Computed values

r2SCAN gives BaSrTi₂O₆ (Amm2, #38) (lattice parameters set to BaCaTi₂O₆ values) a mean nearest-neighbour (NN) spacing of 2.080 angstrom and an avg. NN distance at the Sr site (5 neighbors) of 2.705 angstrom. PBE predicts that LaSc₂AlN₄ (P2/m, #10) (lattice parameters set to YSc₂AlN₄ values) has a mean nearest-neighbour (NN) spacing of 2.192 angstrom and an avg. NN distance at the La site (6 neighbors) of 2.386 angstrom.